DFT results

compound & symmetry & case & method & remark & result \\
\hline
In5NAs4 & Imm2, #44 & Fe-on-In substitution (Fe_In) (next to 2 N), 1 in 15 & BEEF-vdW & - & electronic DOS in a window of about ±0.4 eV centered on the Fermi energy 0.198 states/eV per atom; spin polarisation near the Fermi level -6.52 %; net spin magnetic moment per cell 4.486 μ_B; largest single-site spin moment (m_max) 3.429 μ_B \\
CuGa3Ge & P3_121, #152 & - & PET-OMat-S (machine-learned potential) & - & volume per atom 17.6 Å³/atom \\
GeSi3 & P31m, #157 & - & GFN1-xTB (tight binding) & - & theoretical maximum bandgap in the neighbourhood of the Fermi energy 0.360 eV; theoretical highest occupied to lowest unoccupied eigenvalue gap 0.360 eV \\
Hf3Ta4C7 & R-3m & B substituting for C (site 4 of 4), 4.76% B & r2SCAN meta-GGA & - & electronic DOS in a window of about ±0.4 eV centered on the Fermi energy 0.230 states/eV per atom \\
RuTlF6 & R-3m, #166 & - & SevenNet-0 (machine-learned potential) & - & lowest optical-branch frequency at the BZ center (negative for an imaginary mode) -54.73 cm⁻¹ \\
Rb2PdO2 & Cmc2_1, #36 & - & r2SCAN+D3(BJ) & - & volume per atom 18.0 Å³/atom \\
Cs2BiF6 & P-3m1, #164 & neutral vacant F site (Va_F), 27-atom cell & MS0 & doubtful: the average over energy may be far from the value at the Fermi level itself, and can even change the other way & electronic DOS in a window of about ±0.4 eV centered on the Fermi energy 0.185 states/eV per atom \\
W2Se3Te & Pm & sheet, 1 layer & r2SCAN+D3(BJ) & - & E_form -0.34 eV per atom \\
Ba3Ti2MoO9 & P-3m1, #164 & neutral vacant O site (Va_O) (next to 1 Mo and 1 Ti), 30-atom cell & r2SCAN meta-GGA & - & electronic DOS in a window of about ±0.4 eV centered on the Fermi energy 0.347 states/eV per atom \\
MgWPt2 & P4/mmm & Ag substituting for Mg, 1 in 8 & optB86b-vdW & - & electronic DOS in a window of about ±0.4 eV centered on the Fermi energy 0.495 states/eV per atom \\
IrSn4 & P4/nbm, #125 & (100) facet, 12.7 Å film & HSEsol & doubtful: it includes the strain energy of another functional's geometry & γ_surf 1.19 J m⁻² \\
SrPd2Bi2 & P-1, #2 & Sb-on-Bi substitution (Sb_Bi) (5-fold site), 1 in 12 & DFT (PBEsol) & - & lattice constant a 4.735 Å; lattice constant b 4.870 Å; lattice constant c 10.72 Å; average bond length at the dopant site (5 nearest neighbors) 2.650 Å; volume change per atom -0.731 % \\